Computed values

Q: What does harmonic transition-state theory on optB88-vdW//rev-vdW-DF2 give for the reaction Ir(EtCp)(cod)* → Ir(cyclo[CCH2CH2CHCHCH2CH2CH])(EtCp)* + H* on Ir(111) precovered with 3.7 CO per nm² (1.61 nm² cell, cod: 1,5-cyclooctadiene) (remark: the same calculation in rev-vdW-DF2 missed its lab check on clean surfaces' barriers; any barrier to entering the layer is left out; may be too fast, as any rise to the separated fragments isn't counted)?
A: The log10 of the reaction probability per collision from the gas (300 °C, if the layer doesn't block it) is 0.0.

Task: estimate the harmonic transition-state theory on rev-vdW-DF2 result for Mo(CO)6* → Mo(CO)5* + CO* on Mo(321) precovered with 10.8 O atoms/nm² (1.67 nm² cell) (remark: this method missed its lab check on clean surfaces' barriers; the layer rearranges into a higher form than its reference, and a lower one may exist; any barrier to entering the layer is left out; may be too fast, as any rise to the separated fragments isn't counted).
Answer: log10 of the reaction probability per collision from the gas (300 °C, if the layer doesn't block it) -4.8

Q: What does harmonic transition-state theory on r2SCAN+rVV10//rev-vdW-DF2 give for the reaction Ru(acac)2(CO)2* → Ru(CH3C(O)CC(CH3)O)(acac)(CO)2* + H* on Al-terminated RuAl(100) precovered with 14.9 Al per nm² (1.61 nm² cell, acac: acetylacetonate) (remark: the same calculation in rev-vdW-DF2 missed its lab check on clean surfaces' barriers; the layer is metastable; may be too fast, as any rise to the separated fragments isn't counted)?
A: The log10 of the reaction probability per collision from the gas (300 °C) is -4.2.

Q: What does harmonic transition-state theory on RPBE//rev-vdW-DF2 give for the reaction Rh(EtCp)(cod)* → Rh(cyclo[C(CHCH3)CHCHCHCH])(cod)* + H* on Rh(211) precovered with 1.1 (EtCp) per nm² (1.78 nm² cell, cod: 1,5-cyclooctadiene) (remark: may be too fast, as any rise to the separated fragments isn't counted)?
A: The log10 of the reaction probability per collision from the gas (300 °C, if the layer doesn't block it) is -26.8.

Q: What does harmonic transition-state theory on r2SCAN+rVV10//rev-vdW-DF2 give for the reaction Ru(acac)3* → Ru(acac)2* + acac* on Ru(0001) precovered with 5.7 NH per nm² (1.59 nm² cell, acac: acetylacetonate) (remark: the same calculation in rev-vdW-DF2 missed its lab check on clean surfaces' barriers; the barrier may be far too high, as the path may not begin at the reactant's lowest pose; any barrier to entering the layer is left out; DFT didn't follow the whole path; may be too fast, as any rise to the separated fragments isn't counted)?
A: The log10 of the reaction probability per collision from the gas (300 °C, if the layer doesn't block it) is 0.0.

Q: What does harmonic transition-state theory on optB88-vdW//rev-vdW-DF2 give for the decomposition of AlH(CH3)2* to Al(CH3)2* + H* over Al/Sc-terminated Al3Sc(111) in the presence of coadsorbed N(CH3)2 (4.3 nm⁻²) (1.16 nm² cell) (remark: the same calculation in rev-vdW-DF2 missed its lab check on clean surfaces' barriers; any barrier to entering the layer is left out)?
A: The log10 of the reaction probability per collision from the gas (300 °C, if the layer doesn't block it) is 0.0.

Task: estimate the harmonic transition-state theory on RPBE//rev-vdW-DF2 result for SiHCl3* → SiCl3* + H* on Cl-precovered, Si-terminated Mo3Si(110) (8.9 Cl/nm²) (1.35 nm² cell) (remark: the layer rearranges into a higher form than its reference, and a lower one may exist; DFT didn't follow the whole path; may be too fast, as any rise to the separated fragments isn't counted).
Answer: log10 of the reaction probability per collision from the gas (300 °C, if the layer doesn't block it) -43.6

Q: What does harmonic transition-state theory on r2SCAN+rVV10//rev-vdW-DF2 give for the reaction AlH3(N(CH3)3)* → AlH3* + N(CH3)3* on Al-terminated γ-TiAl(110) precovered with 19.0 Ti per nm² (1.37 nm² cell) (remark: the same calculation in rev-vdW-DF2 missed its lab check on clean surfaces' barriers; the surface itself rearranges; the layer rearranges into a lower form than its reference; the slab's lower magnetic state isn't used; may be too fast, as any rise to the separated fragments isn't counted)?
A: The log10 of the reaction probability per collision from the gas (300 °C) is 0.0.

Q: What does harmonic transition-state theory on RPBE//rev-vdW-DF2 give for the reaction SiH2Cl2* → SiHCl2* + H* on Si-terminated NiSi2(111) precovered with 15.6 Si per nm² (1.15 nm² cell)?
A: The log10 of the reaction probability per collision from the gas (300 °C) is -13.3.